Computed values

| compound | space group | theory | remark | net moment [μB/atom] |
|---|---|---|---|---|
| LiMgAlF6 | P321, no. 150 | r2SCAN meta-GGA | - | 0.00 |
| Ba3FeRhO7 | I4mm, no. 107 | r2SCAN meta-GGA | the magnetic order is undecided | 0.41 |